According to r2SCAN+rVV10, Rb2PdBr4Cl2 (space group I4/mmm) has an energy separation ΔE to the next valence band of 0.33 eV.

At the r²SCAN level, MgAlF<sub>5</sub> (space group #15) shows an energy separation ΔE to the next valence band of 0.08 eV.

According to r²SCAN, Na2Nb4O7(SeO3)4 (space group P-1) has an energy separation ΔE to the next valence band of 0.03 eV.

According to r2SCAN+rVV10, CdGe<sub>3</sub>Br<sub>8</sub> (space group #166) has an energy separation ΔE to the next valence band of 0.00 eV.